Computed values

We ran mBJ on LaCuF6 (R-3m) (on the lattice of AcCuF6) and found that its maximum site-projected spin moment is 1.289 μ_B.

We ran PBEsol+U on LiLa2FeO6 (R-3) (remark: not the ground state) and found that its maximum site-projected spin moment is 2.819 μ_B.

When cubic potassium rubidium uranium oxide (KRbU2O6) (#225) (+3% uniaxial deformation along [111], cell otherwise fixed) is calculated with PBEsol, the maximum site-projected spin moment is 1.060 μ_B, the median optical excitation energy is 6.234 eV, the elastic strain energy is 8.495 meV per atom and the uniaxial stress (+ tensile, − compressive) is 5.992 GPa.

When tetragonal strontium chromium oxide (SrCrO2) (#123) ((100) plane strained biaxially by +1%) is calculated with optPBE-vdW, the maximum site-projected spin moment is 3.072 μ_B, the elastic strain energy is 1.716 meV per atom and the average in-plane stress (σ_xx + σ_yy)/2 (tensile > 0) is 2.174 GPa.